Calculated properties

r²SCAN predicts that V$_3$S$_4$ in P6$_3$/m, no. 176 has a N(E) within ~0.4 eV of E$_F$ of 0.510 states/eV per atom. GGA-PBEsol gives the (11-20) face of AgLi$_3$PCl in R3m, no. 160 (14.2 Å film) a surface formation energy of -0.63 J/m². GGA-PBE predicts that Zn substituting for Rh in RhAl3 in P4/mmm (1 in 8) has a substitution energy of 1.84 eV. PBE+D3(BJ) gives Hf2ZrS6 in C2/m a K$_0$ of 40 GPa.